| formula | symmetry | system | method | remark | result | experimental value |
|---|---|---|---|---|---|---|
| MgO | F-43m | (110) surface, 11.4 Å film | MS2 | doubtful: it includes the strain energy of another functional's geometry | surface energy γ 1.49 J/m2 | MgO (Fm-3m): mean surface energy 1 J/m² (298 K, in vacuum or inert gas) |
| In3AlAs3Sb | Amm2 | - | r2SCAN | - | cell length a 4.335 angstrom; cell parameter along the b axis 8.631 angstrom; c 12.24 angstrom; D_calc 5.204 g/cc; mean nearest-neighbour (NN) spacing 2.577 angstrom; mean interatomic distance between arsenic and its 4 nearest neighbouring atoms 2.624 angstrom | - |
| MoS2Se2Ta | #156 | neutral Se_Mo, 24-atom host supercell | PBE+D3(BJ) | - | near-Fermi-level density of states (DOS, window half-width ≈ 0.4 eV) 0.497 states/eV per atom | - |
| K4Sb2O5 | Amm2 | - | MACE-MPA-0 (machine-learned potential) | - | volume 21.9 Å3/atom | - |
| Mg3Sn | - | (0001) thin film, ≈13 Å thick, Mg → Zn substitution at the outermost Mg sites | PW91 | - | near-Fermi-level density of states (DOS, window half-width ≈ 0.2 eV) 0.363 states/eV per atom | - |
| GaSe | - | 2D form | PBE | - | cell length a 3.813 angstrom; mean nearest-neighbour (NN) spacing 2.482 angstrom; out-of-plane distance between the outermost atoms 4.821 angstrom; mean interatomic distance between selenium and its 3 nearest neighbouring atoms 2.496 angstrom | - |
| C2SiV | #156 | - | PET-OMat-S (machine-learned potential) | - | volume 11.1 Å3/atom | - |
| Cu2ZnHfS4 | I-4 | Co substituting for Cu (site 1 of 2), 1 in 8 | PBE | - | net spin magnetisation per cell 2 μ_B; maximum site-projected spin moment 1.765 μ_B | - |